Simulation summary

PBEsol on HSE06 geometries run on wurtzite aluminium nitride (space group P63mc), Ge–Zr complex (Ge_Al–Zr_Al), charge -1, spin 1/2, about Cs symmetry, nucleus: Al with 4 N at 1.87 to 1.90 Å, 3.01 Å from the atom with the most spin, mean of 2 alike (remark: the isotropic part lacks core polarization) finished: ²⁷Al isotropic hyperfine coupling constant = 11.9 MHz, axial part b of the aluminum-27 hyperfine interaction (A∥ = A_iso + 2b) = 1.11 MHz
r2SCAN on HSE06 geometries run on sapphire (aluminum(III) oxide), C–Ge complex (C_O–Ge_Al), charge +1, spin 1, about C1 symmetry, nucleus: Al with 5 O at 1.79 to 1.99 Å and 1 C at 2.19 Å, 2.19 Å from the atom with the most spin (remark: the isotropic part lacks core polarization) finished: ²⁷Al isotropic hyperfine coupling constant = 18.5 MHz, axial part b of the aluminum-27 hyperfine interaction (A∥ = A_iso + 2b) = 5.49 MHz